First-principles data

| Crystal | Case | Method | Remark | Result |
|---|---|---|---|---|
| amorphous HfO2 with 6.7 OH/nm² | reaction O-H* + HfCp(NMe2)3 → O-Hf(C5H5)(NMe2)2* + HNMe2 (HfCp(NMe2)3 = (cyclopentadienyl)tris(dimethylamido)hafnium) at a full inhibitor layer of iodoethane (bound by EtI → C2H5* + I*; 1.7 per nm²), less one molecule per cell,, 1.19 nm² cell, gas at 10 Pa | transition-state theory on HSE06-D3(BJ)//r²SCAN+rVV10 | not checked against measurements; one patch of a glass that a learned potential made; with estimated vibrations | kB T² d ln k/dT for the reaction from the adsorbed state at 250 °C 0.53 eV; decadic logarithm of the rate coefficient in s⁻¹ for reaction out of the adsorbed state at 250 °C 6.7; base-10 logarithm of the reactive sticking coefficient, 250 °C 0.0 |
| amorphous Al2O3 with 7.2 OH/nm² | reaction [CH3O3S]* + Mo(CO)6 → [CH3O3S]Mo(CO)5* + CO at a full inhibitor layer of methanesulfonic acid (bound by MeSO3H + OH* → CH3SO3* + H2O; 3.6 per nm²), 1.11 nm² cell, gas at 10 Pa | transition-state theory on rev-vdW-DF2//r²SCAN+rVV10 | not checked against measurements; one patch of a glass that a learned potential made; the slab has a lower form; with estimated vibrations | kB T² d ln k/dT for the reaction from the adsorbed state at 250 °C 1.34 eV; decadic logarithm of the rate coefficient in s⁻¹ for reaction out of the adsorbed state at 250 °C 0.6; log10 of the reverse rate constant in s⁻¹ at 250 °C 8.4; base-10 logarithm of the reactive sticking coefficient, 250 °C -13.8 |
| SiOCH model surface of methylated a-SiO2 (2.8 Si-CH3/nm², 1.4 OH/nm²) | reaction O-H* + Ru(C6H6)(chd) → O-Ru(C6H6)(chd·H)* (Ru(C6H6)(chd) = (benzene)(1,3-cyclohexadiene)ruthenium) at a full inhibitor layer of bis(dimethylamino)dimethylsilane (bound by SiMe2(NMe2)2 + H* → SiC4H12N* + C2H7N; 0.7 per nm²), 1.45 nm² cell, gas at 10 Pa | transition-state theory on ωB97M-V//r²SCAN+rVV10 | not checked against measurements; a spectator ligand has slipped on or left its metal; one patch of a glass that a learned potential made; the slab may have a lower form; with estimated vibrations | kB T² d ln k/dT for the reaction from the adsorbed state at 250 °C 2.39 eV; decadic logarithm of the rate coefficient in s⁻¹ for reaction out of the adsorbed state at 250 °C -11.5; log10 of the reverse rate constant in s⁻¹ at 250 °C -4.9; base-10 logarithm of the reactive sticking coefficient, 250 °C -23.1 |
| W (110), bare | reaction RuCpEt(CO)2 → C9H9O2Ru* + H* (by C-H scission; RuCpEt(CO)2 = dicarbonyl(cyclopentadienyl)(ethyl)ruthenium), 1.13 nm² cell, gas at 10 Pa | transition-state theory on optB88-vdW//r²SCAN+rVV10 | r2SCAN+rVV10 missed its lab check on sticking probabilities | kB T² d ln k/dT for the reaction from the adsorbed state at 250 °C 0.13 eV; decadic logarithm of the rate coefficient in s⁻¹ for reaction out of the adsorbed state at 250 °C 11.8; log10 of the reverse rate constant in s⁻¹ at 250 °C 4.7; base-10 logarithm of the reactive sticking coefficient, 250 °C 0.0 |
| Mo (110), bare | reaction [CH3O3S]* + MoCl5 → Cl* + [CH3O3S]MoCl4* at a full inhibitor layer of methanesulfonic acid (bound by MeSO3H → CH3SO3* + ½ H2; 5.9 per nm²), 1.54 nm² cell, gas at 10 Pa | transition-state theory on rev-vdW-DF2//r²SCAN+rVV10 | not checked against measurements; each molecule is taken to wait as the bound ion; from a constrained structure, not a true saddle; includes a rearrangement of the surface; the adsorbed precursor is ionized, so this holds only at about one per cell; the top may be a constrained point on the way into the layer; with estimated vibrations | kB T² d ln k/dT for the reaction from the adsorbed state at 400 °C 1.40 eV; decadic logarithm of the rate coefficient in s⁻¹ for reaction out of the adsorbed state at 400 °C 1.5; log10(forward TOF / s⁻¹) at 400 °C, without the back reaction -3.5 |
| clean TiN(100) surface | reaction PhCOOH → C7H5O2* + H* (by O-H scission, with the H going to the surface's N; PhCOOH = benzoic acid), 1.16 nm² cell, gas at 10 Pa | transition-state theory on rev-vdW-DF2//r²SCAN+rVV10 | this method missed its lab check on sticking probabilities; a structure isn't fully relaxed; the path was followed in a higher electronic state | kB T² d ln k/dT for the reaction from the adsorbed state at 250 °C 0.09 eV; decadic logarithm of the rate coefficient in s⁻¹ for reaction out of the adsorbed state at 250 °C 12.0; log10 of the reverse rate constant in s⁻¹ at 250 °C 8.4; log10(forward TOF / s⁻¹) at 250 °C, without the back reaction 4.3 |
| bare Ru(0001) | reaction Ru(EtCp)(dmpd) → C14H19Ru* + H* (by C-H scission; Ru(EtCp)(dmpd) = (2,4-dimethylpentadienyl)(ethylcyclopentadienyl)ruthenium) at a full inhibitor layer of pyridine (bound by pyridine → pyridine*; 2.5 per nm²), 1.57 nm² cell, gas at 10 Pa | transition-state theory on rev-vdW-DF2//r²SCAN+rVV10 | not checked against measurements; with estimated vibrations | kB T² d ln k/dT for the reaction from the adsorbed state at 250 °C 1.77 eV; decadic logarithm of the rate coefficient in s⁻¹ for reaction out of the adsorbed state at 250 °C -3.1; log10 of the reverse rate constant in s⁻¹ at 250 °C 8.7; base-10 logarithm of the reactive sticking coefficient, 250 °C -15.8 |
| amorphous Si3N4 film surface with NH2 and NH site densities of 4.3 and 4.3 nm⁻², respectively | reaction [C5H7O2]* + Mo(CO)6 → [C5H7O2]Mo(CO)5* + CO at a full inhibitor layer of acetylacetone (enol) (bound by Hacac + NH2* → C5H7O2* + NH3; 3.4 per nm²), less one molecule per cell,, 1.16 nm² cell, gas at 10 Pa | transition-state theory on optB88-vdW//r²SCAN+rVV10 | not checked against measurements; an unconfirmed saddle; its edge-sharing tetrahedra may be unusually reactive; one patch of a glass that a learned potential made; the slab has a lower form; with estimated vibrations | kB T² d ln k/dT for the reaction from the adsorbed state at 250 °C 1.22 eV; decadic logarithm of the rate coefficient in s⁻¹ for reaction out of the adsorbed state at 250 °C 0.8; log10 of the reverse rate constant in s⁻¹ at 250 °C 5.7; base-10 logarithm of the reactive sticking coefficient, 250 °C -8.2 |
| amorphous MoO3 with 4.1 OH per nm² (a model of molybdenum's native oxide) | reaction O-H* + Ru(tmm)(CO)3 → O-Ru(CO)3(tmm·H)* (Ru(tmm)(CO)3 = tricarbonyl(trimethylenemethane)ruthenium) at a full inhibitor layer of 3-hexyne (bound by hexyne + H* → C6H11*; 2.7 per nm²), less one molecule per cell,, 1.46 nm² cell, gas at 10 Pa | transition-state theory on HSE06-D3(BJ)//r²SCAN+rVV10 | not checked against measurements; a surface atom is drawn up, over an unknown barrier; an unconfirmed saddle; one patch of a glass that a learned potential made; with estimated vibrations | kB T² d ln k/dT for the reaction from the adsorbed state at 250 °C 1.68 eV; decadic logarithm of the rate coefficient in s⁻¹ for reaction out of the adsorbed state at 250 °C -3.5; log10 of the reverse rate constant in s⁻¹ at 250 °C 0.4; log10(forward TOF / s⁻¹) at 250 °C, without the back reaction -10.1 |
| Cu (111), bare | reaction [C2H5O]* + Hf(NMe2)4 → NMe2* + [C2H5O]Hf(NMe2)3 (Hf(NMe2)4 = tetrakis(dimethylamido)hafnium) at a full inhibitor layer of ethanol (bound by EtOH → C2H5O* + ½ H2; 4.7 per nm²), less one molecule per cell,, 1.48 nm² cell, gas at 10 Pa | transition-state theory on r²SCAN+rVV10 | not checked against measurements; from a constrained structure, not a true saddle; the top may be a constrained point on the way into the layer; with estimated vibrations | kB T² d ln k/dT for the reaction from the adsorbed state at 250 °C 0.68 eV; log10 of the prefactor of the reaction from the adsorbed state in s⁻¹ at 250 °C 13.1; decadic logarithm of the rate coefficient in s⁻¹ for reaction out of the adsorbed state at 250 °C 6.6; base-10 logarithm of the reactive sticking coefficient, 250 °C -7.3 |
| Cu2O(100) with 5.6 bridging OH per 100 Å² (model for the native oxide on copper) | reaction O-H* + HfCl4 → O-HfCl3* + HCl at a full inhibitor layer of (dimethylamino)trimethylsilane (bound by SiMe3(NMe2) + H* → SiC3H9* + C2H7N; 2.8 per nm²), less one molecule per cell,, 1.43 nm² cell, gas at 10 Pa | transition-state theory on r²SCAN+rVV10 | not checked against measurements; with estimated vibrations | kB T² d ln k/dT for the reaction from the adsorbed state at 250 °C 0.93 eV; log10 of the prefactor of the reaction from the adsorbed state in s⁻¹ at 250 °C 13.1; decadic logarithm of the rate coefficient in s⁻¹ for reaction out of the adsorbed state at 250 °C 4.1; log10 of the reverse rate constant in s⁻¹ at 250 °C 11.4; base-10 logarithm of the reactive sticking coefficient, 250 °C 0.0 |
| Si(100)-(2×1) with one Si–OH and one Si–H per dimer and all Si–OH sites along the same edge of the row | reaction Mo(CO)6 → Mo(CO)5* + CO, 1.18 nm² cell, gas at 10 Pa | transition-state theory on rev-vdW-DF2//r²SCAN+rVV10 | this method missed its lab check on sticking probabilities | kB T² d ln k/dT for the reaction from the adsorbed state at 250 °C 1.27 eV; decadic logarithm of the rate coefficient in s⁻¹ for reaction out of the adsorbed state at 250 °C 0.6; log10 of the reverse rate constant in s⁻¹ at 250 °C 8.8; base-10 logarithm of the reactive sticking coefficient, 250 °C -13.6 |